## Sn2Se3S in Pm
r2SCAN+rVV10 results
hole mass (along b): 0.39 m_e
hole mass (at 21° from [10−1]): 1.4 m_e
hole mass (at 18° from [101]): 3.9 m_e

## Hf5Ru4Pd in P4/mmm
r²SCAN results
absorption of a small sphere in water (400 to 700 nm): 13 μm²/μm³
absorption of a small sphere in water (700 to 1350 nm): 5.6 μm²/μm³